the reaction Al(CH3)3Cl* + CoCl* → Al(CH3)2Cl* + Co(CH3)Cl* on Al/Co-terminated CoAl(110) / optB88-vdW//rev-vdW-DF2 (remark: this method puts whole depositions too far uphill; the program warned about an electronic state) / reaction energy with each species adsorbed separately -0.44 eV
gas-phase DEA reaction CH2I2 + e⁻ → CH2I⁻ + I / B2GP-PLYP-D3(BJ)//ωB97X-D3(BJ) (remark: not checked against measurements) / reaction threshold energy from thermochemistry at 0 K 1.11 eV
isolated neutral Be–N atom pair, lowest electronic state found, relative to the separated-atom limit / scalar-relativistic CCSD(T) (remark: not checked against measurements) / potential energy of interaction with the atoms 0.05 Å apart 5948.0 eV / potential energy of interaction with the atoms 0.07 Å apart 3830.7 eV / potential energy of interaction with the atoms 0.1 Å apart 2329.9 eV / potential energy of interaction with the atoms 0.125 Å apart 1668.1 eV / potential energy of interaction with the atoms 0.15 Å apart 1244.4 eV / potential energy of interaction with the atoms 0.2 Å apart 743.3 eV
ZnInGaO4 [R3m, No. 160], Pt_Zn / r²SCAN / Q_Bader(Pt), q = +3 1.66 e / Q_Bader(Pt), q = +2 1.45 e / Q_Bader(Pt), q = +1 1.18 e / Q_Bader(Pt), q = 0 0.82 e
β-Si3N4(0001) surface with 6.0 NH2 and 6.0 NH groups per nm², surface N atom (bonded to 3 H and Si; donating an H bond to N, donating an H bond to O; level with the adsorbate-free surface's top heavy atom) beside reacted CF3COOH (split into C2F3O2 (with no bond to the surface) and H (on N)), adsorbate coverage of 0.67 per nm² / r2SCAN ΔSCF on r2SCAN+rVV10 geometries (remark: its lab check passed, but had no case like this; other products may be lower) / N 1s binding energy (referenced to the vacuum level of the adsorbate-free surface, calibrated to one measured line) 404.28 eV / XPS chemical shift of N 1s from the substrate component 3.86 eV / initial-state contribution to the substrate-referenced nitrogen 1s binding-energy shift 2.80 eV / final-state component of the N 1s CLS (referenced to the substrate line) 1.06 eV
IrF6* + AlCl3* → IrF5* + AlCl3F* step on the (110) surface of IrAl with mixed Al/Ir termination / r2SCAN+rVV10//rev-vdW-DF2 (remark: the same calculation in rev-vdW-DF2 missed its lab check; the surface itself rearranges; only an estimate, as no saddle converged) / reaction barrier referenced to the separately adsorbed reactants 0.33 eV
H_i in a-In-Ga-O (In:Ga = 1:1), q = -1, d(H–Ga) = 1.60 Å, d(H–In) = 1.92 Å, d_min(H···O) = 2.37 Å / r²SCAN (remark: a learned potential made the glass; this method's wavenumbers just missed their lab check) / ω_max of H (harmonic) 2012 cm^-1 / Bader net charge on hydrogen -0.49 e
single La interstitial in amorphous SiOₓ, x = 1.5, charge state +2, EF at midgap, averaged over the lowest-energy site of each cell / DD-PBE0 on r2SCAN geometries (remark: not checked against measurements; the glass is a bond-switching model; the glass settled further in some cells) / incorporation energy relative to an isolated La atom -2.91 eV
amorphous SiO2 with 4.1 OH/nm², reaction O-[C3H9Si]* + Si2Cl6 → O-Si(SiCl3)Cl2* + [C3H9Si]Cl at a full inhibitor layer of (dimethylamino)trimethylsilane (bound by SiMe3(NMe2) + H* → SiC3H9* + C2H7N; 2.8 per nm²), cell footprint 1.45 nm² / rev-vdW-DF2//r2SCAN+rVV10 (remark: not checked against measurements; one patch of a glass that a learned potential made; the slab has a lower form) / reaction energy with the products still adsorbed, referenced to the separated reactants 0.04 eV / overall reaction energy, separated reactants to separated products 0.11 eV
F dopant at the O site of amorphous In-Ga-O with cation ratio In:Ga = 3:1, O site, originally CN = 4 with r(O–In) = 2.13, 2.21, 2.31, 2.64 Å / DD-PBE0 (remark: a learned potential made the glass; not checked against measurements; one site in one model) / O vacancy filling energy relative to ½F2 (q = 0 empty, q = +1 filled, EF at the CBM, negative if exothermic) -5.07 eV / O vacancy filling energy relative to ½F2 (q = +2 empty, q = +1 filled, EF at the CBM, negative if exothermic) -4.47 eV
surface-hydroxylated anatase TiO2(001) (4.7 OH_t/nm²), O atom (in C9H21O6Ti; bonded to 2 O) of the adsorbed product of the step O-Ti(OiPr)3* + O3 → O-Ti(OiPr)2(OCMe2-OOOH)* (earlier: Ti(OiPr)4 binds at O-H and loses OiPr as iPrOH), adsorbate coverage of 0.78 per nm² / PBEsol ΔSCF on r2SCAN+rVV10 geometries (remark: its lab check passed, but had no case like this; the real surface's full reconstruction is left out; the product may have lower forms; less sure, as electrons probably drifted into a level that the hole pulls down) / O 1s binding energy (referenced to the vacuum level of the adsorbate-free surface, calibrated to one measured line) 539.83 eV / XPS chemical shift of O 1s from the substrate component 4.14 eV
Mg-doped polar orthorhombic HfO2 (Pca2₁) with Mg on 3.12% of cation sites and charge-compensating vacancies on 1.56% of O sites, in-plane cell vectors of the polar phase's (001) plane scaled by +3% biaxial strain, own orientation of lowest energy, one special quasi-random Hf31MgO63 cell / HSE06 on r2SCAN+rVV10 geometries (remark: not checked against measurements) / HOMO offset relative to the polar Pca2_1 film, with levels aligned at the anions -0.01 eV / conduction band minimum relative to that of the polar Pca21 film (aligned at the anions) 0.05 eV
gas-phase dissociation SnCl(OEt) → SnCl + OEt / B2GP-PLYP-D3(BJ)//ωB97X-D3(BJ) (remark: not checked against measurements; a structure keeps a stray imaginary mode) / 0 K bond dissociation energy 3.52 eV
reaction Ti(CH3CH(CH3)O)3(CH3C(CH3)O)* → Ti(CH3CH(CH3)O)3* + CH3C(CH3)O* on Si-terminated C49-TiSi2(021) (axes a < c < b) / rev-vdW-DF2 (remark: the barrier may be too low, as DFT didn't follow the whole path) / Ti–O distance in the transition state, breaking bond 3.19 Å / magnitude of the imaginary frequency at the transition state in the rigid-slab approximation 21 cm^-1 / q_ads(TS), net Bader charge -1.65 e / ΔZPE‡ (forward) -0.03 eV
oxygen vacancy near the a-HfO2/a-InGaZn4O7 interface, 0.6 Å into the amorphous InGaZn4O7 from interface 1, total charge 0, reaction: the O vacancy + H2 → 2 H on its cations / HSE (remark: one path at one site in one model; the H2 is bound to the site; the reactants have a lower arrangement; the products have a lower arrangement; not checked against measurements) / energy difference between final and initial states, E_f − Ei -1.32 eV
SiH2 adsorbed at the bare (100) face of cubic TaN, distorted, adsorbed without dissociation, 0.65/nm² / r2SCAN+rVV10 (remark: the thin slab distorts; the surface is metastable, as it has a lower form; a bond of the surface opens) / minimum Si-Ta distance between adsorbate Si and surface Ta 2.79 Å / minimum H-Ta distance between adsorbate H and surface Ta 2.00 Å / minimum Si-N distance between adsorbate Si and surface N 1.68 Å / largest Δr(Si–H) upon adsorption 0.088 Å
Si-N bond breaking by H2O (H2SO4-assisted, aqueous, Si3N4 cluster model Si(NHSiH3)2(OH)-NHSiH3), microsolvated by 3 additional H2O, c(preassociated etchant) = 1 mol/L, associative path / LC-ωPBE-D3(BJ)/SMD//B3LYP-D4 (remark: this method missed its lab check; ωB97M-V's Si-N barriers are far below those from measured etch rates) / Gibbs free energy barrier at 25 °C (largest rise from the reactants or any preceding minimum) 31.5 kJ/mol / log₁₀(k_TST/s⁻¹) per bond (25 °C, [preassociated etchant] = 1 M) 7.3
atomic N on the Al-terminated RuAl(100) surface, the most weakly bound atom of an adsorbed layer of 9.8 N atoms/nm² (7 per cell), with the others left on the surface, most stable site / rev-vdW-DF2 / largest N-induced displacement of a host atom (all N atoms in the cell combined) 0.46 Å / host deformation energy E_def (per cell, all N atoms combined) 5.13 eV
adsorbed SiF3CH3 on the Ru/Si-terminated (110) surface of CsCl-type RuSi / optB88-vdW//rev-vdW-DF2 (remark: the same calculation in rev-vdW-DF2 missed its lab check on binding energies) / ΔG of adsorption at 200 °C and a pressure of 10 Pa, harmonic adsorbate model 0.76 eV / ΔG of adsorption at 300 °C and a pressure of 10 Pa, harmonic adsorbate model 0.98 eV / ΔG of adsorption at 400 °C and a pressure of 10 Pa, harmonic adsorbate model 1.20 eV
cubic In2O3, (N_O + Al_In) complex, In site (6 × O, 2.13–2.23 Å), q = +1 / r²SCAN / Bader effective charge of an individual O atom at a distance of 1.5 Å from the defect center -1.00 e / Bader effective charge of an individual O atom at a distance of 2.2 Å from the defect center -1.38 e / average partial charge from Bader analysis of 2 oxygen atoms 2.4 Å away from the defect center -1.38 e / Bader effective charge of an individual O atom at a distance of 2.8 Å from the defect center -1.38 e / average partial charge from Bader analysis of 3 indium atoms 3.0 Å away from the defect center 1.88 e / Bader effective charge of an individual O atom at a distance of 3.6 Å from the defect center -1.27 e
first transition state in the aqueous cleavage of the Zn-O bond of Zn(OH)(H2O)2-OIn(OH)2(H2O) (a cluster model of an oxide of In, Ga, Zn or Sn, such as IGZO or ITO) by F⁻, 3 further explicit waters, etchant at 1 mol/L, a path on which the metal first binds the new group; at this point: Zn-F forms / B3LYP-D4/C-PCM / d(Zn–O) for the bond to the leaving group 1.997 Å / imaginary-mode frequency νi (magnitude) 100 cm^-1 / Zn···F distance for the bond being formed 2.435 Å / angle between the incoming and leaving groups at the reaction center 82 degrees
β-Ga2O3 [C2/m], As on O's site, on the O site with 4 Ga neighbours at a mean 2.01 Å, net spin 0 μB at charge +3 and 1 μB at charge +2, in a metastable form at charge +2 / DD-r2SCAN + one-dimensional multiphonon theory with HSE06 coupling (remark: it has rearranged away from the named sites; one charge is never the lowest (negative U); the carrier changes its orbital on the way; from an extrapolated curve; other routes probably dominate; such values missed their lab check badly, and real capture can be far faster) / electron capture cross section by direct multiphonon emission at 300 K for the defect in charge state +3 8.6e-15 cm²
vapor-phase ligand metathesis of TaBr5 with SiH2Cl2 giving TaBr4Cl and SiH2BrCl / transition-state theory with Eckart tunneling on PW6B95-D3(BJ)//ωB97X-D3(BJ) (remark: not checked against measurements) / log10 of the high-pressure-limit rate constant (cm³ molecule⁻¹ s⁻¹) at 100 °C -23.4 / log10 of the high-pressure-limit rate constant (cm³ molecule⁻¹ s⁻¹) at 200 °C -21.6 / log10 of the high-pressure-limit rate constant (cm³ molecule⁻¹ s⁻¹) at 300 °C -20.5 / log10 of the high-pressure-limit rate constant (cm³ molecule⁻¹ s⁻¹) at 400 °C -19.6
wurtzite GaN with In on 25% of the cation sites, stress-free, one quasi-random Ga36In12N48 cell, single domain / HSE (remark: not checked against measurements) / piezoelectric stress coefficient e33 0.90 C/m² / piezoelectric stress coefficient e31 -0.46 C/m² / piezoelectric stress coefficient e15 -0.32 C/m² / effective piezoelectric stress coefficient e31,f of a clamped film -0.72 C/m²
MgAl2O4 spinel [Fd-3m, No. 227], Mo_Al / DD-RSH-CAM (remark: less sure for a partly filled d or f shell; the host's gap may be too wide) / (0/-) level relative to the valence band maximum 8.00 eV / (0/-) level's depth below the conduction band minimum 1.23 eV
Al [Fm-3m, No. 225], tantalum on an aluminum site at a coherent twin boundary (CTB) on (111) / r2SCAN (VASP) / V_rel (far from the fault) 1.5 Å³
bare (100) face of TiN, surface Ti atom (bonded to 5 N, and to Cl of the adsorbate; 0.1 Å above the adsorbate-free surface's top heavy atom) beside reacted ClF3 (split into Cl (on Ti) and 3 × F (on Ti)), adsorbate coverage of 0.86 per nm² / r2SCAN on r2SCAN+rVV10 geometries (remark: other products may be lower) / Bader effective charge of titanium in the ground state 1.95 e / q_Bader(Ti) with the core hole (hole charge included) 1.58 e
amorphous Ga-Zn oxide (Ga:Zn = 1:5), O atom (bonded to 1 Ga and 2 Zn at 1.79 to 1.97 Å), defect-free, quenched sample 2 / r2SCAN with semicore states (remark: such values missed their lab check; a learned potential made the glass) / ¹⁷O C_Q 4.06 MHz
[Ce(HO2)(H2O)6]2+ (solvent: water), distorted square antiprismatic, doublet, ligand bound by 1 O and 1 OH, protonated at coordinated O; ligand, in any protonation state: peroxide / B3LYP-D4/C-PCM with no outer waters / O–H bond length for the most positively charged H 0.971 Å / vibrational zero-point energy 411.5 kJ/mol / Ce coordination number 8
γ-InSe [R3m], H on Se's site, on the 3a site with 3 In neighbours at a mean 2.65 Å, in the growth that favours it most, with chemical potentials relative to the elements of -0.71 eV for H and -1.31 eV for Se / r2SCAN+rVV10 with HSE06 band edges (remark: not checked against measurements) / defect formation energy at the valence band maximum (q = +1) 1.73 eV / defect formation energy at the valence band maximum (q = 0) 2.42 eV / defect formation energy at the valence band maximum (q = -1) 3.09 eV / defect formation energy at the valence band maximum (q = -2) 4.98 eV / defect formation energy E^f for a mid-gap Fermi level 2.31 eV
dissociative attachment process e + ReF3 → F⁻ + ReF2 in the gas phase / PBE0-D3(BJ)//ωB97X-D3(BJ) (remark: not checked against measurements) / reaction threshold energy from thermochemistry at 0 K 1.31 eV
bare W(110), reaction [C2H5O]* + Ru(EtCp)2 → EtCp* + [C2H5O]Ru(EtCp) (Ru(EtCp)2 = bis(ethylcyclopentadienyl)ruthenium) at a full inhibitor layer of ethanol (bound by EtOH → C2H5O* + ½ H2; 6.7 per nm²), 1.48 nm² cell, gas at 10 Pa / transition-state theory on rev-vdW-DF2//r2SCAN+rVV10 (remark: not checked against measurements; an inhibitor lifts off the surface, over an unknown barrier; from a constrained structure, not a true saddle; with estimated vibrations) / log10[k(250 °C)/s⁻¹] for the adsorbed precursor state reacting -36.8